Calculated properties

Compound & Symmetry & Theory & ρ [g/cm3] & Energy above the lowest-energy combination of other phases [meV/atom] & Cohesive energy per atom [eV/atom] & Electronic density of states at the Fermi level N(E$_{F}$) [per eV per atom] \\
\hline
Cu$_{7}$O$_{3}$ & Pmmm & DFT-r2SCAN & 7.42 & 31 & 4.01 & 0.17 \\
HgReO3 & Pm-3m & r2SCAN+rVV10 & 12.15 & 363 & 4.52 & 0.57 \\